Computed values

Crystal; Symmetry; Case; Theory; Remark; ΔEf [eV]
B2 cesium bromide; -; neutral cesium vacancy (V_Cs), 32-atom cell, Br-rich; PBE; doubtful: it includes the strain energy of another functional's geometry; 0.30
molybdenite (molybdenum disulfide); P63/mmc, #194; neutral sulfur vacancy (V_S), under +1% of biaxial strain in the (0001) plane, 24-atom cell, Mo-rich; PBE+D3(BJ); -; 1.91
BaSrHf2O6; Cmmm; neutral O vacancy (site 1 of 2), 30-atom cell, from the pure elements; MACE-MPA-0 (machine-learned potential); -; 6.46
orthorhombic scandium indium aluminum nitride (Sc6InAlN8); Pmmm, #47; neutral scandium vacancy (V_Sc) (site 3 of 3), 32-atom cell, from the pure elements; PBE; -; 8.57
trigonal tantalum vanadium nitride (Ta2VN3); P3, #143; neutral vanadium vacancy (Vac_V) (6-fold site), 36-atom cell, from the pure elements; PET-OMAD-S (machine-learned potential); -; 3.42
TlSbPBr; R3m; neutral Tl-on-Sb antisite, 28-atom cell, from the pure elements; PBE; doubtful: it includes the strain energy of another functional's geometry; 0.21
TiRuO4; P-421m; neutral Ti vacancy, 24-atom cell, from the pure elements; PBEsol; -; 9.45
rhombohedral MnS (manganese sulfide); R-3m, #166; neutral hydrogen in an interstitial position (H_i), 28-atom cell, Mn-rich; LDA; doubtful: it includes the strain energy of another functional's geometry; 1.05
tetragonal tungsten molybdenum oxide (WMoO6); P4mm, #99; neutral molybdenum-on-tungsten antisite (Mo_W), 32-atom cell, from the pure elements; PBE; doubtful: it includes the strain energy of another functional's geometry; 0.83
tetragonal copper gallium aluminum sulfide (Cu2GaAlS4); I-4, #82; neutral copper vacancy (V_Cu) (site 2 of 2), under +2.25% of biaxial strain in the (001) plane, 32-atom cell, from the pure elements; PBE+D3(BJ); doubtful: it includes the strain energy of another functional's geometry; 0.84
rhombohedral hafnium molybdenum carbide (Hf2Mo2C3); R3m, #160; neutral molybdenum vacancy (V_Mo) (6-fold site), 28-atom cell, from the pure elements; PET-OMat-S (machine-learned potential); -; 4.76
trigonal Ge5Sn; P3m1, #156; neutral germanium vacancy (V_Ge) (site 4 of 5), 24-atom cell, Sn-rich; PBE; -; 2.12
orthorhombic PdSSe; P212121, #19; neutral sulfur vacancy (V_S), 24-atom cell, from the pure elements; PBEsol; -; 1.76
hexagonal niobium tungsten selenide (NbWSe4); P-6m2, #187; neutral tungsten vacancy (V_W), 24-atom cell, from the pure elements; MACE-MPA-0 (machine-learned potential); doubtful: it includes the strain energy of another functional's geometry; 2.88
hexagonal tantalum hafnium carbide (TaHfC2); P-6m2, #187; neutral carbon vacancy (V_C) (next to 2 Hf and 3 Ta), 32-atom cell, from the pure elements; optB88-vdW; doubtful: it includes the strain energy of another functional's geometry; 2.85
rhombohedral AlC3SiTi5; R3m, #160; neutral aluminum-on-silicon antisite (Al_Si), 40-atom cell, from the pure elements; PET-OMat-S (machine-learned potential); -; 0.46
orthorhombic tungsten molybdenum silicide (W2MoSi6); C222, #21; neutral molybdenum-on-tungsten antisite (Mo_W), 36-atom cell, from the pure elements; PBEsol; -; -0.59
monoclinic CdSeTeZn; Cm, #8; neutral zinc-on-cadmium antisite (Zn_Cd) (site 2 of 3), 24-atom cell, from the pure elements; r2SCAN; -; 0.03
trigonal AlBN2; P3m1, #156; neutral boron vacancy (V_B), under -1.6% of biaxial strain in the (0001) plane, 36-atom cell, from the pure elements; MACE-MPA-0 (machine-learned potential); -; 3.93
rhombohedral Sc-Al compound ScAl; R-3m, #166; neutral scandium-on-aluminum antisite (Sc_Al), under +4.5% of biaxial strain in the (111) plane, 32-atom cell, Sc-rich; r2SCAN; -; -0.31
monoclinic Al12AsP9Sb2; Cm, #8; neutral phosphorus-on-aluminum antisite (P_Al) (site 8 of 8), 24-atom cell, from the pure elements; LDA; -; 2.92
orthorhombic GeSi3; Amm2, #38; neutral silicon vacancy (V_Si) (next to 4 Si), under +0.75% of biaxial strain in the (11-20) plane, 32-atom cell, Ge-rich; PBEsol; doubtful; 3.22
BaCdAlSi2; P3m1; neutral Al vacancy, 30-atom cell, from the pure elements; PBE; -; 0.33
trigonal indium gallium nitride (InGaN2); P3m1, #156; neutral hydrogen in an interstitial position (H_i), 36-atom cell, from the pure elements; MACE-MPA-0 (machine-learned potential); -; 0.79
trigonal C2SiTi; P3m1, #156; neutral silicon vacancy (V_Si), 36-atom cell, from the pure elements; LDA; doubtful: it includes the strain energy of another functional's geometry; 5.51
monoclinic GeN8Si5; Pm, #6; neutral germanium self-interstitial (Ge_i), 28-atom cell, from the pure elements; BLYP; doubtful: it includes the strain energy of another functional's geometry; 6.49
tetragonal barium niobium tin oxide (Ba2NbSnO6); P4/mmm, #123; neutral barium vacancy (V_Ba), 30-atom cell, from the pure elements; optB88-vdW; -; 4.46
monoclinic aluminum indium gallium phosphide (Al2In2GaP5); Pm, #6; neutral aluminum-on-phosphorus antisite (Al_P) (site 6 of 10), 40-atom cell, from the pure elements; SevenNet-0+D3(BJ) (machine-learned potential); -; 2.47
NaCuSe; P4/nmm; neutral Se vacancy, 24-atom cell, from the pure elements; PBE; doubtful: it includes the strain energy of another functional's geometry; 2.37
orthorhombic titanium tantalum silicide (TiTaSi4); Amm2, #38; neutral titanium-on-tantalum antisite (Ti_Ta), 30-atom cell, from the pure elements; r²SCAN+D3(BJ); doubtful: it includes the strain energy of another functional's geometry; -0.98
Na4Mg4Sb3P; Cm; neutral Sb-on-P antisite, 48-atom cell, from the pure elements; PBE; doubtful: it includes the strain energy of another functional's geometry; 0.13
rutile-type iridium oxide; -; neutral oxygen vacancy (V_O), 24-atom cell, Ir-rich; BLYP; doubtful: it includes the strain energy of another functional's geometry; 1.82